Simulation summary

Formula; Space group; System; Theory; Remark; Result
HfO2(001) (monoclinic, fluorinated, bridging F: 7.6 nm⁻²); -; intact adsorbed H2O, adsorbate coverage of 0.95 per nm²; r²SCAN on r²SCAN+rVV10 geometries; "one of several forms of this termination; the surface is metastable, as it has a lower form"; ΔE_vac relative to the adsorbate-free surface -0.46 eV
alpha-quartz SiO2; P3221; C on O's site next to interstitial Li, net spin 1 μB at charge 0 and 0 μB at charge -1; r²SCAN; such values missed their lab check; "emission linewidth at 0 K for electron capture by the 0 charge state 0.66 eV; PL band width W(0 K) for hole capture by the -1 state 0.65 eV"